Computed values

crystal	space group	case	theory	result
trigonal In2Al4N3Sb3	P3m1, No. 156	-	r2SCAN+SOC	mean density of states in a window of roughly ±0.4 eV centred on E_F 0.168 states/eV per atom
monoclinic NbOsRh2	C2/m, No. 12	-	vdW-DF	mean density of states in a window of roughly ±0.4 eV centred on E_F 0.727 states/eV per atom
monoclinic CaYIr2Al	C2, No. 5	-	HSE12s	mean density of states in a window of roughly ±0.4 eV centred on E_F 0.375 states/eV per atom
monoclinic MnCo2Ni2	C2/m, No. 12	-	DFT (LDA)	mean density of states in a window of roughly ±0.4 eV centred on E_F 1.748 states/eV per atom; spin polarisation in the vicinity of the Fermi level 1.42 %; largest single-site spin moment (m_max) 0.960 μ_B
monoclinic Hf2ZrTi3N6	C2/m, No. 12	pressure: 12 GPa	r2SCAN+rVV10	mean density of states in a window of roughly ±0.4 eV centred on E_F 0.360 states/eV per atom
tetragonal Zr8Co2NiPd	P422, No. 89	-	mBEEF	mean density of states in a window of roughly ±0.4 eV centred on E_F 1.147 states/eV per atom
monoclinic Sr2AgAuBi2	Cm, No. 8	-	DFT-HSE06	mean density of states in a window of roughly ±0.4 eV centred on E_F 0.042 states/eV per atom
Ti8Fe2ZnCd	I4/mmm	-	TASK	mean density of states in a window of roughly ±0.4 eV centred on E_F 0.612 states/eV per atom